Calculated properties

We ran SevenNet-0 (machine-learned potential) on trigonal MgP₂O₆ in #162 and found that its incompressibility is 69 GPa.